crystal	space group	theory	remark	transition-state energy for splitting CO in RPBE [eV]
Zr3Hf2N4 (10-13)	P-3m1	RPBE	on (10−13), next to Zr, at a higher saddle than the lowest, with the bond at 1.86 Å	-2.30